First-principles data

- BaCaIr2N2 (space group P-4m2), neutral Ir interstitial, 24-atom cell: GGA-PBEsol density of states within about 0.4 eV of the Fermi energy 0.327 states/eV per atom
- Mg6 Pd1 Rh2 (space group P-3m1), Sn(Mg) defect (next to 3 Mg, 1 Pd and 3 Rh), 1 in every 24 substituted: r²SCAN+D3(BJ) density of states within about 0.4 eV of the Fermi energy 0.324 states/eV per atom
- C1 Ge8 Sn1 (space group Cm), V(Ge)[0] defect (site 5 of 8), simulation box of 30 atoms: r²SCAN (remark: doubtful: the cells may differ in a second way, such as a distortion that only some of them made, so their differences needn't come from the stated change) density of states within about 0.4 eV of the Fermi energy 0.206 states/eV per atom
- P3 Pd4 Sr2 (space group I-4m2): WC density of states within about 0.4 eV of the Fermi energy 0.444 states/eV per atom
- Cu2 Ni1 Sn4 (space group R-3m): LDA density of states within about 0.4 eV of the Fermi energy 0.413 states/eV per atom
- La4 Rh3 (space group I-43d), V(Rh)[0] defect, simulation box of 28 atoms: vdW-DF3-opt2 (remark: doubtful: the average over energy may be far from the value at the Fermi level itself, and can even change the other way) density of states within about 0.4 eV of the Fermi energy 0.654 states/eV per atom
- Fe2 Ga1 Zn1 (space group P4/mmm), V(Fe)[0] defect, simulation box of 32 atoms: GGA-PBEsol density of states within about 0.4 eV of the Fermi energy 0.733 states/eV per atom, DOS spin polarization near EF -56.05 %, M_tot per cell 31.07 Bohr magnetons, maximum site-projected spin moment 2.242 Bohr magnetons
- Pd6 Ta1 V1 (space group P4/mmm): r²SCAN density of states within about 0.4 eV of the Fermi energy 0.419 states/eV per atom, maximum site-projected spin moment 2.228 Bohr magnetons
- Ca1 Se2 Y1 (space group P4/mmm), S(Se) defect (next to 4 Ca and 2 Y), x_S = 12.5%: HSE density of states within about 0.4 eV of the Fermi energy 0.276 states/eV per atom
- Sr5Si2Bi (space group I4/mcm): LDA density of states within about 0.4 eV of the Fermi energy 0.349 states/eV per atom
- Pt3Cu (space group Cmmm): OFR2 density of states within about 0.4 eV of the Fermi energy 0.980 states/eV per atom
- Al7 Co1 Pd4 (space group Fd-3m), two solute atoms far from each other: HSEsol density of states within about 0.4 eV of the Fermi energy 0.290 states/eV per atom, DOS spin polarization near EF 5.18 %, M_tot per cell 4.043 Bohr magnetons, maximum site-projected spin moment 2.102 Bohr magnetons